crystal; system; functional; remark; intrinsic-atomic-orbital (IAO) charge of O (ground state) [e]
amorphous Al2O3 on amorphous InGaZn4O7; "O atom (bonded to 2 Zn at 1.89 to 1.93 Å and 1 In at 2.01 Å; 6.0 Å from the defect's centre; 6.3 Å into the amorphous InGaZn4O7 from the interface) at N on O's site with added H (charge +5; spin moment 1 μB; 6.7 Å into the amorphous InGaZn4O7 from the interface) in a stack"; hybrid DFT (HSE06); "one small model of the interface; includes a wider rearrangement of the stack; an unsure alignment; atoms move off their sites"; -1.18
HfO2 on Si(001); "O atom (bonded to 4 Hf at 2.16 to 2.22 Å; 4.1 Å from the defect's centre; 3.5 Å into the amorphous HfO2 from the interface) at an O vacancy (charge 0; 1.0 Å into the amorphous HfO2 from the interface) in a stack"; hybrid DFT (HSE06); one small model of the interface; -0.80
a-SiO2-coated a-InGaZnO4; "O atom (bonded to 1 Si at 1.68 Å and 2 In at 2.11 to 2.29 Å; 2.8 Å from the defect's centre; 0.3 Å into the amorphous SiO2 from the interface) at an O vacancy with added Cl (charge +1; 1.5 Å into the amorphous InGaZnO4 from the interface) in a stack"; hybrid DFT (HSE06); one small model of the interface; -0.87